According to MACE-MPA-0 (machine-learned potential), Na<sub>2</sub>MgCoF<sub>6</sub> (sodium magnesium cobalt fluoride) (space group No. 146) has a C<sub>44</sub> of 35.04 GPa, a largest normal-mode wavenumber at the simulation cell's Brillouin-zone center of 464.6 cm⁻¹, a ν<sub>H</sub> of 0.290, a longitudinal wave speed c<sub>L</sub> in a polycrystal of 5.768 km/s, a v<sub>t</sub> (polycrystal) of 3.135 km/s and a θ<sub>D</sub> from the mean sound velocity of 450.3 K. According to MACE-MPA-0+D3(BJ) (machine-learned potential), Sb4S3SeTe2 (space group R3m) has a C<sub>44</sub> of 23.33 GPa and a ν<sub>H</sub> of 0.293. At the PET-OMat-S (machine-learned potential) level, the Mg-Zn-Ga compound Mg<sub>4</sub>ZnGa (space group No. 123) shows a C<sub>44</sub> of 23.36 GPa, a ν<sub>H</sub> of 0.320, a longitudinal wave speed c<sub>L</sub> in a polycrystal of 4.451 km/s, a v<sub>t</sub> (polycrystal) of 2.291 km/s and a θ<sub>D</sub> from the mean sound velocity of 280.2 K. According to SevenNet-0 (machine-learned potential), the Ru-Ni-Cu compound RuNi<sub>2</sub>Cu<sub>2</sub> (space group No. 166) has a C<sub>44</sub> of 42.56 GPa, a ν<sub>H</sub> of 0.371, a longitudinal wave speed c<sub>L</sub> in a polycrystal of 4.889 km/s, a v<sub>t</sub> (polycrystal) of 2.217 km/s and a θ<sub>D</sub> from the mean sound velocity of 324.1 K. At the PET-MAD-S 1.6 (machine-learned potential) level, the La-Rh-Sn compound LaRhSn<sub>3</sub> (space group No. 107) shows a C<sub>44</sub> of 16.14 GPa, a ν<sub>H</sub> of 0.365, a longitudinal wave speed c<sub>L</sub> in a polycrystal of 3.544 km/s, a v<sub>t</sub> (polycrystal) of 1.632 km/s and a θ<sub>D</sub> from the mean sound velocity of 187.4 K. According to PET-OMAD-S (machine-learned potential), Sc8Sn3GeSe4 (space group R-3m) has a C<sub>44</sub> of 66.53 GPa, a largest normal-mode wavenumber at the simulation cell's Brillouin-zone center of 271.5 cm⁻¹, a ΔH<sub>mix</sub> relative to Sc<sub>2</sub>GeSe (R-3m) and Sc<sub>2</sub>SnSe (R-3m) of 23.52 meV atom⁻¹, a ν<sub>H</sub> of 0.310, a longitudinal wave speed c<sub>L</sub> in a polycrystal of 4.626 km/s and a v<sub>t</sub> (polycrystal) of 2.425 km/s. At the PBEsol level, SbAlO<sub>3</sub> (space group No. 160) shows a C<sub>44</sub> of 39.25 GPa, a ν<sub>H</sub> of 0.284, a longitudinal wave speed c<sub>L</sub> in a polycrystal of 5.791 km/s, a v<sub>t</sub> (polycrystal) of 3.180 km/s and a θ<sub>D</sub> from the mean sound velocity of 471.4 K. At the Stillinger-Weber (force field) level, Cd4HgSTe4 (space group R3m) shows a C<sub>44</sub> of 18.99 GPa, a ν<sub>H</sub> of 0.301, a longitudinal wave speed c<sub>L</sub> in a polycrystal of 3.451 km/s, a v<sub>t</sub> (polycrystal) of 1.841 km/s and a θ<sub>D</sub> from the mean sound velocity of 193.0 K. According to PET-OMAD-S (machine-learned potential), the Ba-Mg-Bi compound BaMg<sub>2</sub>Bi<sub>2</sub> (space group No. 139) has a C<sub>44</sub> of 9.30 GPa, a ν<sub>H</sub> of 0.291, a longitudinal wave speed c<sub>L</sub> in a polycrystal of 2.860 km/s, a v<sub>t</sub> (polycrystal) of 1.552 km/s and a θ<sub>D</sub> from the mean sound velocity of 163.2 K. At the SevenNet-0 (machine-learned potential) level, CaNiSi<sub>2</sub> (calcium nickel silicide) (space group No. 194) shows a C<sub>44</sub> of 22.74 GPa, a ν<sub>H</sub> of 0.370, a longitudinal wave speed c<sub>L</sub> in a polycrystal of 5.202 km/s, a v<sub>t</sub> (polycrystal) of 2.363 km/s and a θ<sub>D</sub> from the mean sound velocity of 305.7 K. According to PET-MAD-S 1.6 (machine-learned potential), the Sc-Pt-Zn-Ga compound ScPt<sub>2</sub>Zn<sub>2</sub>Ga<sub>2</sub> (space group No. 166) has a C<sub>44</sub> of 21.17 GPa, a ν<sub>H</sub> of 0.382, a longitudinal wave speed c<sub>L</sub> in a polycrystal of 3.841 km/s, a v<sub>t</sub> (polycrystal) of 1.678 km/s and a θ<sub>D</sub> from the mean sound velocity of 222.4 K. According to PET-OMat-S (machine-learned potential), CaPd<sub>4</sub>Ge<sub>2</sub> (calcium palladium germanide) (space group No. 136) has a C<sub>44</sub> of 48.94 GPa, a ν<sub>H</sub> of 0.359, a longitudinal wave speed c<sub>L</sub> in a polycrystal of 4.440 km/s, a v<sub>t</sub> (polycrystal) of 2.080 km/s and a θ<sub>D</sub> from the mean sound velocity of 267.8 K.